Computed values

## silicon jump along the CH₂-Si⁴⁺-NH linkage in model A of the interface between (001) silicon and SiO₂ (CH₂ and NH each in place of oxygen, around site 19, Si-O-Si bond angles of 144° and 155°)
r2SCAN (CP2K, on a learned potential's structure) results
formation energy referenced to the atom in crystalline Si: 3.14 eV
energy difference for the hop (final minus initial): 0.264 eV

## silicon migration pathway O–Si(IV)–O at the interface between (001) silicon and SiO₂ (model A, around site 29, 148° and 165° Si–O–Si angles)
PET-MAD (a learned potential) results
formation energy referenced to the atom in crystalline Si: 3.55 eV
energy difference for the hop (final minus initial): 1.36 eV

## O hopping along Si³⁺-CH2(for O)-Si⁴⁺ at a Si(001)/SiO2 interface, model A (across 2: Si-O-Si 124°)
PET-MAD (a learned potential) results
formation energy referenced to the atom in crystalline Si: 0.812 eV
activation energy for migration: 1.69 eV

## elementary O diffusion step along Si⁰→Si²⁺→NH (NH-for-O substitution) at the interface of SiO₂ with (111)-oriented silicon (model A, entry 70, 2.31 Å Si–Si bond, 148° Si–O–Si angle) under an applied strain of +1.0%
PET-MAD (a learned potential) results
formation energy referenced to the atom in crystalline Si: -0.902 eV
energy difference for the hop (final minus initial): 3.18 eV

## As hopping along O-Si⁴⁺-NH(for O) at a Si(111)/SiO2 interface, model D (around 24: Si-O-Si 145° and 134°)
PET-MAD (a learned potential) results
formation energy referenced to the atom in crystalline Si: 4.12 eV
energy difference for the hop (final minus initial): 0.554 eV

## O hopping along O-Si⁴⁺-O in amorphous SiO2, model B (around 110: Si-O-Si 144° and 135°) at -2.1% strain
HSE06 (VASP, on a learned potential's structure) results
formation energy referenced to the atom in crystalline Si: 4.85 eV
activation energy for migration: 1.19 eV

## As migrating along the Si⁰–Si³⁺–O path at the Si(111)/SiO₂ interface (model A, entry 12, Si–Si distance 2.39 Å, Si–O–Si angle 133°) under -7.0% strain
PET-MAD (a learned potential) results
formation energy referenced to the atom in crystalline Si: 2.56 eV
energy difference for the hop (final minus initial): 1.52 eV

## H migration along P–Si⁴⁺–CH₂ (P and CH₂ each substituting for O) in amorphous SiO₂ (model E, around site 31, Si–O–Si angles 120° and 120°)
r2SCAN (CP2K, relaxed) results
formation energy referenced to the atom in crystalline Si: -2.69 eV
activation energy for migration: 2.70 eV

## C hopping along Si¹⁺-O-Si³⁺ at a Si(110)/SiO2 interface, model A (across 26: Si-O-Si 148°) at -0.1% strain
PET-MAD (a learned potential) results
formation energy referenced to the atom in crystalline Si: 3.50 eV
activation energy for migration: 0.712 eV

## S diffusion along the Si⁴⁺-O-Si⁴⁺ linkage in amorphous SiO₂ (model E, site 38, Si-O-Si angle of 145°)
r2SCAN (VASP, on a learned potential's structure) results
formation energy referenced to the atom in crystalline Si: 2.90 eV
activation energy for migration: 0.437 eV

## single Al atom moving along the O–Si⁴⁺–O linkage around site 1 (θ(Si–O–Si) = 123°, 150°) at the model B Si(001)–SiO₂ interface
PET-MAD (a learned potential) results
formation energy referenced to the atom in crystalline Si: 1.03 eV
energy difference for the hop (final minus initial): -0.674 eV

## Ge hopping along O-Ge(for Si⁴⁺)-O at a Si(110)/SiO2 interface, model D (around 28: Si-O-Si 158° and 135°) at +4.5% strain
PET-MAD (a learned potential) results
formation energy referenced to the atom in crystalline Si: 2.51 eV
energy difference for the hop (final minus initial): -0.979 eV

## germanium diffusion via the Si⁰-Ge-CH₂ pathway with Ge on the Si³⁺ site and CH₂ on the O site in Si(110)/SiO₂ interface model G (entry 7, d(Si-Si) = 2.42 Å, ∠Si-O-Si = 128°) at a strain of +4.0%
PET-MAD (a learned potential) results
formation energy referenced to the atom in crystalline Si: 1.86 eV
energy difference for the hop (final minus initial): 0.228 eV

## B migration along the O–Si⁴⁺–O path in a-SiO₂ containing an oxygen vacancy (around site 126, Si–O–Si angles 162° and 131°)
HSE06 results
formation energy referenced to the atom in crystalline Si: 2.16 eV
energy difference for the hop (final minus initial): -1.17 eV
activation energy for migration: 2.40 eV

## C hopping along NH(for O)-Si⁴⁺-O at a Si(110)/SiO2 interface, model A (around 8: Si-O-Si 129° and 153°) at -5.0% strain
PET-MAD (a learned potential) results
formation energy referenced to the atom in crystalline Si: 3.14 eV
energy difference for the hop (final minus initial): 1.79 eV

## Si hopping along O-Pt(for Si⁴⁺)-O at a Si(001)/SiO2 interface, model B (around 1: Si-O-Si 123° and 150°) at -3.0% strain
PET-MAD (a learned potential) results
formation energy referenced to the atom in crystalline Si: -2.20 eV
energy difference for the hop (final minus initial): -1.99 eV

## antimony diffusion via the Si¹⁺-O-Sn route with tin substituted for Si⁴⁺ in model A of the Si(110)/SiO₂ interface (across path 34, Si-O-Si bond angle 164°) at a strain of +0.7%
PET-MAD (a learned potential) results
formation energy referenced to the atom in crystalline Si: 2.94 eV
energy difference for the hop (final minus initial): -1.49 eV

## Si hopping along Si⁴⁺-NH(for O)-Si⁴⁺ in amorphous SiO2, model G (across 21: Si-O-Si 130°) at +5.0% strain
PET-MAD (a learned potential) results
formation energy referenced to the atom in crystalline Si: 3.58 eV
activation energy for migration: 0.466 eV

## Ga migration along the Si⁰-Si³⁺-O pathway at the Si(110)/SiO₂ interface (model E, entry 2, Si-Si bond length 2.30 Å, Si-O-Si bond angle 121°)
HSE06 results
formation energy referenced to the atom in crystalline Si: 1.10 eV
activation energy for migration: 0.216 eV

## Na hopping along O-Si⁴⁺-O in amorphous SiO2, model D (around 18: Si-O-Si 116° and 148°)
PET-MAD (a learned potential) results
formation energy referenced to the atom in crystalline Si: -4.25 eV
activation energy for migration: 3.81 eV

## Pt hopping along O-Si⁴⁺-O in amorphous SiO2, model F (around 16: Si-O-Si 117° and 141°)
PET-MAD (a learned potential) results
formation energy referenced to the atom in crystalline Si: 5.41 eV
energy difference for the hop (final minus initial): -0.879 eV

## Pb hopping along Ge(for Si⁰)-Si¹⁺-CH2(for O) at a Si(110)/SiO2 interface, model C (entry 45: Si-Si 2.39 Å, Si-O-Si 141°) at +5.0% strain
PET-MAD (a learned potential) results
formation energy referenced to the atom in crystalline Si: 2.06 eV
energy difference for the hop (final minus initial): -0.940 eV

## As hopping along Ge(for Si³⁺)-NH(for O)-Si⁴⁺ at a Si(111)/SiO2 interface, model A (across 33: Si-O-Si 149°) at +0.4% strain
PET-MAD (a learned potential) results
formation energy referenced to the atom in crystalline Si: 3.41 eV
energy difference for the hop (final minus initial): 1.01 eV

## Si⁴⁺–O–Si⁴⁺ diffusion path of antimony across site 10 (Si–O–Si = 128°) in a-SiO₂ structure A
PET-MAD (a learned potential) results
formation energy referenced to the atom in crystalline Si: 5.06 eV
energy difference for the hop (final minus initial): -0.606 eV

## Ge hopping along Si¹⁺-Sn(for Si²⁺)-O at a Si(110)/SiO2 interface, model D (entry 71: Si-Si 2.49 Å, Si-O-Si 163°) at +2.0% strain
r2SCAN (VASP, relaxed, arrangements: 3, spin orbit: False) results
formation energy referenced to the atom in crystalline Si: 2.78 eV
energy difference for the hop (final minus initial): -1.40 eV

## O–Si⁴⁺–O hop of K in a-SiO₂ (model D, site 16, θ(Si–O–Si) = 115°, 123°)
PET-MAD (a learned potential) results
formation energy referenced to the atom in crystalline Si: -7.89 eV
energy difference for the hop (final minus initial): 0.0235 eV

## tellurium moving along the O–Si(IV)–CH₂ path in the amorphous SiO₂ network (CH₂ replacing oxygen, model E, around 31, 120° and 120° Si–O–Si angles)
PET-MAD (a learned potential) results
formation energy referenced to the atom in crystalline Si: 1.61 eV
activation energy for migration: 1.21 eV

## elementary carbon diffusion step at -6.0% applied strain via Se–Si⁴⁺–O around site 13 in model B of the Si(001)–SiO₂ boundary (substitutional Se at one O position, 138° and 131° Si–O–Si angles)
r2SCAN (CP2K, on a learned potential's structure, mesh: 2, spin orbit: False) results
formation energy referenced to the atom in crystalline Si: 3.90 eV
energy difference for the hop (final minus initial): 1.12 eV

## P hopping along Si²⁺-O-Si²⁺ at a thick Si(001)/SiO2 interface, model D (across 19: Si-O-Si 147°) at +0.5% strain
HSE06 (CP2K, on a learned potential's structure) results
formation energy referenced to the atom in crystalline Si: 2.56 eV
energy difference for the hop (final minus initial): 0.129 eV

## O migration along Si³⁺–AlH–Ge (AlH substituting for O and Ge for Si³⁺) in model D of the Si(110)/SiO₂ interface (crossing 13, Si–O–Si angle 137°)
HSE06 (VASP, on relaxed structures) results
formation energy referenced to the atom in crystalline Si: -2.15 eV
energy difference for the hop (final minus initial): 1.61 eV

## Cs hop along O–Al–O (Al for Si⁴⁺, a-SiO₂, model A, around site 79, θ(Si–O–Si) = 137°, 138°)
PET-MAD (a learned potential) results
formation energy referenced to the atom in crystalline Si: -10.6 eV
energy difference for the hop (final minus initial): 0.168 eV

## sulfur moving along the O–Si(IV)–CH₂ path in the amorphous SiO₂ network (CH₂ replacing oxygen, model E, around 101, 136° and 126° Si–O–Si angles)
PET-MAD (a learned potential) results
formation energy referenced to the atom in crystalline Si: 1.75 eV
activation energy for migration: 2.28 eV